Computed values

DFT (PBEsol) run on Hf₂ZrCN₂ [Pm] finished: mean N–neighbor distance (6 nearest neighbors) = 2.279 Å, mean C–neighbor distance (6 nearest neighbors) = 2.271 Å
MACE-MPA-0 (machine-learned potential) run on Mg₄CoNi [C222] finished: compression modulus = 61 GPa
PBE+D3 run on InGaSe₂ [R3m], free-standing 2D crystal, thickness of 4 layers finished: calculated minimum direct band gap = 0.654 eV
WC run on In₃GaPSb₃ [Amm2] (remark: doubtful: the k-points may have missed a band edge, or a crossing of bands) finished: calculated energy gap between occupied and unoccupied states = 0.102 eV